Calculated properties

## bare Si(100), with buckled dimers (p(2×2)), surface Si atom (bonded to 3 Si, and to O of the adsorbate; 0.4 Å below the adsorbate-free surface's top heavy atom) beside intact adsorbed CF3COOH, coverage 0.85 per nm²
r²SCAN ΔSCF on r²SCAN+rVV10 geometries results
remark: at best metastable, as a reacted form is lower
core-level Si 2p3/2 binding energy (from the vacuum level of the adsorbate-free surface, calibrated to one measured line): 104.78 eV
core-level Si 2p3/2 binding-energy shift (relative to the substrate's own line): 0.53 eV
initial-state part of the Si 2p3/2 shift (relative to the substrate's own line): 0.31 eV
final-state (screening) part of the Si 2p3/2 shift (relative to the substrate's own line): 0.22 eV